DFT results

| compound | space group | theory | result |
|---|---|---|---|
| YScO3 (yttrium orthoscandate) | P63/mmc | r2SCAN+SOC | valence-band spin splitting 0.00 meV; valence-band spin-splitting strength α_v 0.00 eV Å; spin splitting of the conduction band 0.00 meV; conduction-band spin-splitting constant α 0.00 eV Å |
| NbTiYO6 | P21/c | r2SCAN+SOC | valence-band spin splitting 0.00 meV; valence-band spin-splitting strength α_v 0.00 eV Å; spin splitting of the conduction band 0.00 meV; conduction-band spin-splitting constant α 0.00 eV Å |
| Cu3PSe2S2 | Pmn21 | r2SCAN+SOC | valence-band spin splitting 7 meV; valence-band spin-splitting strength α_v 0.10 eV Å; spin splitting of the conduction band 0.00 meV; conduction-band spin-splitting constant α 0.13 eV Å |
| PaBaRbS4 | I4mm | r2SCAN+SOC | valence-band spin splitting 0.00 meV; valence-band spin-splitting strength α_v 0.05 eV Å; spin splitting of the conduction band 0.00 meV |
| Rb4PbP2Se8 | Ibam | r2SCAN+SOC | valence-band spin splitting 0.00 meV; valence-band spin-splitting strength α_v 0.00 eV Å; spin splitting of the conduction band 0.00 meV; conduction-band spin-splitting constant α 0.00 eV Å |
| C16H12K2O6 | P21/c | r2SCAN+SOC | valence-band spin splitting 0.00 meV; valence-band spin-splitting strength α_v 0.00 eV Å; spin splitting of the conduction band 0.00 meV; conduction-band spin-splitting constant α 0.00 eV Å |
| GaIn2As3 | I-4m2 | r2SCAN+SOC | valence-band spin splitting 0.00 meV; valence-band spin-splitting strength α_v 0.05 eV Å; spin splitting of the conduction band 0.00 meV; conduction-band spin-splitting constant α 0.07 eV Å |
| BaNaAs | P-62m | r2SCAN+SOC | valence-band spin splitting 0.00 meV; spin splitting of the conduction band 0.00 meV |
| K6Po2O | P-3m1 | r2SCAN+SOC | valence-band spin splitting 0.00 meV; valence-band spin-splitting strength α_v 0.00 eV Å; spin splitting of the conduction band 0.00 meV; conduction-band spin-splitting constant α 0.00 eV Å |
| LiNH11B3 | Cc | r2SCAN+SOC | valence-band spin splitting 0.00 meV; spin splitting of the conduction band 0.00 meV |
| InAuF6 | P41212 | r2SCAN+SOC | valence-band spin splitting 3 meV; spin splitting of the conduction band 7 meV |
| AlTaO4 | C2/m | r2SCAN+SOC | valence-band spin splitting 0.00 meV; valence-band spin-splitting strength α_v 0.00 eV Å; spin splitting of the conduction band 0.00 meV; conduction-band spin-splitting constant α 0.00 eV Å |
| KYTe2O6 | Pnma | r2SCAN+SOC | valence-band spin splitting 0.00 meV; valence-band spin-splitting strength α_v 0.00 eV Å; spin splitting of the conduction band 0.00 meV; conduction-band spin-splitting constant α 0.00 eV Å |
| C16H12O | P-1 | r2SCAN+SOC | valence-band spin splitting 0.00 meV; valence-band spin-splitting strength α_v 0.00 eV Å; spin splitting of the conduction band 0.00 meV; conduction-band spin-splitting constant α 0.00 eV Å |
| InLaBa3O6 | R-3c | r2SCAN+SOC | valence-band spin splitting 0.00 meV; valence-band spin-splitting strength α_v 0.00 eV Å; spin splitting of the conduction band 0.00 meV; conduction-band spin-splitting constant α 0.00 eV Å |
| Cd4Te4O14 | P-1 | r2SCAN+SOC | valence-band spin splitting 0.00 meV; valence-band spin-splitting strength α_v 0.00 eV Å; spin splitting of the conduction band 0.00 meV; conduction-band spin-splitting constant α 0.00 eV Å |
| Rb3NaC2O6 | P-3m1 | r2SCAN+SOC | valence-band spin splitting 0.00 meV; valence-band spin-splitting strength α_v 0.00 eV Å; spin splitting of the conduction band 0.00 meV; conduction-band spin-splitting constant α 0.00 eV Å |
| RuFeNb2As2 | Pm | r2SCAN+SOC | valence-band spin splitting 0.00 meV; spin splitting of the conduction band 0.00 meV |
| C12H8Br2GeN2 | C2/c | r2SCAN+SOC | valence-band spin splitting 0.00 meV; valence-band spin-splitting strength α_v 0.00 eV Å; spin splitting of the conduction band 0.00 meV; conduction-band spin-splitting constant α 0.00 eV Å |
| Hf3Cu2Tl2Se8 | C2/m | r2SCAN+SOC | valence-band spin splitting 0.00 meV; valence-band spin-splitting strength α_v 0.00 eV Å; spin splitting of the conduction band 0.00 meV; conduction-band spin-splitting constant α 0.00 eV Å |
| TeO2 | P-1 | r2SCAN+SOC | valence-band spin splitting 0.00 meV; valence-band spin-splitting strength α_v 0.00 eV Å; spin splitting of the conduction band 0.00 meV; conduction-band spin-splitting constant α 0.00 eV Å |
| CdKGeBr5 | C2/c | r2SCAN+SOC | valence-band spin splitting 0.00 meV; valence-band spin-splitting strength α_v 0.00 eV Å; spin splitting of the conduction band 0.00 meV; conduction-band spin-splitting constant α 0.00 eV Å |
| Ga2Te2BrCl | Cm | r2SCAN+SOC | valence-band spin splitting 0.00 meV; valence-band spin-splitting strength α_v 0.14 eV Å; spin splitting of the conduction band 0.00 meV |
| SnMgBa | Pnma | r2SCAN+SOC | valence-band spin splitting 0.00 meV; valence-band spin-splitting strength α_v 0.00 eV Å; spin splitting of the conduction band 0.00 meV; conduction-band spin-splitting constant α 0.00 eV Å |